{"compound": "MgSc3In2", "space_group": "P-3m1", "method": "HISS", "calculated band gap [eV]": 0.00}
{"compound": "CrFe₃Nb₂", "space_group": "P6₃/mmc, no. 194", "method": "MACE-MPA-0 (machine-learned potential)", "lowest optical phonon at the zone centre (negative if imaginary) [cm⁻¹]": 90.48}
{"compound": "HfIrMnRh", "space_group": "F4̄3m, no. 216", "system": "(110) surface plane, 6.6 Å thick film", "method": "MACE-MPA-0 (machine-learned potential)", "surface energy [J/m²]": 1.78}
{"compound": "PtSe₄", "space_group": "P2₁/c, no. 14", "method": "r2SCAN+D3(BJ)+SOC", "density of states within about 0.2 eV of the Fermi level [states/eV per atom]": 0.254}
{"compound": "Al6PAs5", "space_group": "C222", "system": "neutral P-on-Al antisite (next to 3 As and 1 P), 48-atom cell, from the pure elements", "method": "HSE06", "formation energy [eV]": 3.32}
{"compound": "LaTe₃Zr", "space_group": "C2/m, no. 12", "method": "HSE06", "density of states within about 0.2 eV of the Fermi level [states/eV per atom]": 0.515}
{"compound": "In3GaP4", "space_group": "Pmm2", "system": "neutral P interstitial, 32-atom cell", "method": "r2SCAN", "largest shift of a host atom [Å]": 0.868}
{"compound": "HfZrCTe", "space_group": "P63mc", "system": "neutral Te vacancy, 32-atom cell, from the pure elements", "method": "r2SCAN", "formation energy [eV]": 2.86}
{"compound": "IrPt11Ag4", "space_group": "Ama2", "system": "far pair", "method": "PBEsol", "density of states within about 0.4 eV of the Fermi level [states/eV per atom]": 0.892, "interaction energy of the pair (negative for attraction) [eV]": -0.011}
{"compound": "BrClRbTl", "space_group": "P4/mmm, no. 123", "system": "neutral Tl vacancy (V_Tl), simulation box of 32 atoms", "method": "r2SCAN", "mean outward shift of the defect site's first shell of neighbours [Å]": 0.307, "largest shift of a host atom [Å]": 0.406}
{"compound": "CuLuSe₃Sr", "space_group": "Cmcm, no. 63", "system": "Y atom occupying a Lu lattice site (Y_Lu), 1-in-6 replacement", "method": "PBE0-1/3", "calculated widest gap near the Fermi level [eV]": 3.194, "calculated gap between filled and empty levels [eV]": 3.194}
{"compound": "La2PdAgGe2", "space_group": "P-6m2", "system": "(11-20) surface, 8.8 Å film", "method": "PBEsol", "surface energy [J/m²]": 1.27}